| Formula | Symmetry | System | Theory | Result |
|---|---|---|---|---|
| lead metastannate | R-3, #148 | at 3 GPa | PBEsol | lowest zone-center optical phonon frequency (negative if imaginary) 91.89 cm^-1; mean clamped-ion dielectric constant 5.417; direction-averaged n(0) 2.327; double refraction (n_e − n_o) -0.027 |
| IrPtAl2 | Cmme, #67 | - | PET-OMAD-S (machine-learned potential) | lowest zone-center optical phonon frequency (negative if imaginary) 38.38 cm^-1 |
| Ti2VMoC4 | P2/m, #10 | - | PET-MAD-S 1.6 (machine-learned potential) | lowest zone-center optical phonon frequency (negative if imaginary) 93.94 cm^-1 |
| Zn3Ir | I4/mmm, #139 | on the lattice of Zn3Al | PBEsol | lowest zone-center optical phonon frequency (negative if imaginary) 82.18 cm^-1; basal-plane resistivity due to electron-phonon scattering at 300 K 24.92 μΩ cm; phonon resistivity ρ_ph parallel to c at T = 300 K 19.07 μΩ cm; λ 0.663; conduction-electron mean free path at 300 K 5.154 nm |
| Mo2MnVPt4 | Cmmm | on the lattice of Ta2MnVPt4 | SevenNet-l3i5 (machine-learned potential) | lowest zone-center optical phonon frequency (negative if imaginary) -47.20 cm^-1 |
| Ni2CuAl2 | P3m1, #156 | - | HSE06 | lowest zone-center optical phonon frequency (negative if imaginary) 143.2 cm^-1 |
| GaPSSe3 | P1 | - | r2SCAN | lowest zone-center optical phonon frequency (negative if imaginary) 61.26 cm^-1 |
| NaLiAu2F8 | C2/m, #12 | +1.2% biaxial strain in the (001) plane | PBEsol | lowest zone-center optical phonon frequency (negative if imaginary) -63.73 cm^-1 |
| CdV2O6 | Amm2 | - | r2SCAN | lowest zone-center optical phonon frequency (negative if imaginary) 41.51 cm^-1 |
| VNbMoP3 | R3, #146 | -0.8% biaxial strain in the (0001) plane | PBEsol | lowest zone-center optical phonon frequency (negative if imaginary) 207.3 cm^-1 |
| Mn2FeAl | P4/mmm | - | PBEsol | lowest zone-center optical phonon frequency (negative if imaginary) 154.7 cm^-1 |
| InGa2AlAs4 | I-4, #82 | - | PBEsol | lowest zone-center optical phonon frequency (negative if imaginary) 67.41 cm^-1; directionally averaged lattice thermal conductivity κ_L at 300 K 18.03 W m-1 K-1; phonon thermal conductivity perpendicular to the c-axis at 300 K 18.82 W m-1 K-1; c-axis component of the lattice thermal conductivity tensor at 300 K 16.45 W m-1 K-1; Tr(κ_L)/3 at 300 K with zero isotopic mass variance 18.14 W m-1 K-1 |
| Lu2TiNbGe2 | P-4m2, #115 | - | PET-OMat-S (machine-learned potential) | lowest zone-center optical phonon frequency (negative if imaginary) 81.04 cm^-1 |
| CaLuNO | Pmma, #51 | - | r2SCAN+D4 | lowest zone-center optical phonon frequency (negative if imaginary) 61.39 cm^-1; mean clamped-ion dielectric constant 4.683; direction-averaged n(0) 2.164 |
| Zr4RuAlC2 | P-6m2 | - | PBEsol | lowest zone-center optical phonon frequency (negative if imaginary) 61.58 cm^-1 |
| Ti3VIn2 | P4/mmm | at 10 GPa | HISS+SOC | lowest zone-center optical phonon frequency (negative if imaginary) 87.94 cm^-1 |